Simulation summary

- ZrCu₇In₅ (Imm2): DFT (r2SCAN) ΔHf -0.1 eV atom⁻¹